Simulation summary

- clean rutile TiO2(110) slab, ordered monolayer of the phosphonic acid C11H26NO3P (R-PO(OH)2 → RPO3H* + H*, R = 11-aminoundecyl, H* on a surface anion): rev-vdW-DF2 (remark: not checked against measurements; sensitive to the slab's thickness; a small difference, which magnifies errors; at one density or more, not every molecule is bonded to the surface; at one density or more, protons moved, so the layer isn't quite the equation's product) reaction energy per additional molecule as coverage goes from 3.49 to 5.23 nm⁻² (negative if favourable) -1.8 eV
- bare Ru(0001) substrate, ordered monolayer of the phosphonic acid C10H6F17O3P (R-PO(OH)2 → RPO3H* + ½ H2, R = 1H,1H,2H,2H-perfluorodecyl): optB88-vdW on rev-vdW-DF2 geometries (remark: not checked against measurements; a small difference, which magnifies errors) reaction energy per additional molecule as coverage goes from 2.27 to 2.65 nm⁻² (negative if favourable) -4.1 eV, reaction energy per additional molecule as coverage goes from 2.65 to 3.17 nm⁻² (negative if favourable) -4.2 eV
- monoclinic ZrO2(-111) hydroxylated to 4.5 bridging OH nm⁻², ordered monolayer of the silanetriol C12H28O3Si (O-H* + R-Si(OH)3 → O-Si(OH)2R* + H2O, R = dodecyl): r2SCAN+rVV10 on rev-vdW-DF2 geometries (remark: not checked against measurements; the silanes aren't cross-linked; a small difference, which magnifies errors; at one density or more, includes a rearrangement of the surface; at one density or more, protons moved, so the layer isn't quite the equation's product) reaction energy per additional molecule as coverage goes from 2.25 to 4.51 nm⁻² (negative if favourable) -1.6 eV
- bare tetragonal SrTiO3(001), TiO2-ended, ordered monolayer of the amine C12H27N (R-NH2 → RNH2*, R = dodecyl): rev-vdW-DF2 (remark: not checked against measurements; a small difference, which magnifies errors) reaction energy per additional molecule as coverage goes from 3.30 to 4.95 nm⁻² (negative if favourable) -1.7 eV
- bare Rh(111) substrate, ordered monolayer of the phosphonic acid C18H39O3P (R-PO(OH)2 → RPO3H* + ½ H2, R = octadecyl): optB88-vdW on rev-vdW-DF2 geometries (remark: not checked against measurements; a small difference, which magnifies errors) reaction energy per additional molecule as coverage goes from 3.22 to 4.02 nm⁻² (negative if favourable) -4.4 eV, reaction energy per additional molecule as coverage goes from 4.02 to 4.60 nm⁻² (negative if favourable) -3.8 eV
- bare wurtzite ZnO(10-10), ordered monolayer of the thiol C11H25NS (R-SH → RS* + H*, R = 11-aminoundecyl, H* on a surface anion): rev-vdW-DF2 (remark: not checked against measurements; a small difference, which magnifies errors) reaction energy per additional molecule as coverage goes from 2.98 to 3.98 nm⁻² (negative if favourable) -2.5 eV, reaction energy per additional molecule as coverage goes from 3.98 to 4.47 nm⁻² (negative if favourable) -2.5 eV
- bare Cu(110) substrate, ordered monolayer of the thiol C4H10S (R-SH → RS* + ½ H2, R = butyl): rev-vdW-DF2 (remark: not checked against measurements; without the metal adatoms that real thiolates bind; a thicker slab binds a little more weakly; a small difference, which magnifies errors) reaction energy per additional molecule as coverage goes from 3.72 to 4.46 nm⁻² (negative if favourable) -2.3 eV, reaction energy per additional molecule as coverage goes from 4.46 to 5.58 nm⁻² (negative if favourable) -1.6 eV
- unmodified TiC (100) surface, ordered monolayer of the phosphonic acid C6H7O3P (R-PO(OH)2 → RPO3H* + ½ H2, R = phenyl): optB88-vdW on rev-vdW-DF2 geometries (remark: not checked against measurements; a small difference, which magnifies errors) reaction energy per additional molecule as coverage goes from 3.06 to 3.57 nm⁻² (negative if favourable) -3.3 eV, reaction energy per additional molecule as coverage goes from 3.57 to 4.29 nm⁻² (negative if favourable) -2.2 eV
- bare Al(111) substrate, ordered monolayer of the phosphonic acid C11H25O4P (R-PO(OH)2 → RPO3H* + ½ H2, R = 11-hydroxyundecyl): optB88-vdW on rev-vdW-DF2 geometries (remark: not checked against measurements; a thicker slab binds a little more weakly; a small difference, which magnifies errors) reaction energy per additional molecule as coverage goes from 3.63 to 4.15 nm⁻² (negative if favourable) -4.1 eV, reaction energy per additional molecule as coverage goes from 4.15 to 4.84 nm⁻² (negative if favourable) -3.4 eV
- bare Pt(111) substrate, ordered monolayer of the phosphonic acid C6H7O3P (R-PO(OH)2 → RPO3* + H2, R = phenyl): BEEF-vdW on rev-vdW-DF2 geometries (remark: not checked against measurements; a small difference, which magnifies errors) reaction energy per additional molecule as coverage goes from 3.75 to 4.28 nm⁻² (negative if favourable) 0.7 eV, reaction energy per additional molecule as coverage goes from 4.28 to 5.00 nm⁻² (negative if favourable) 1.2 eV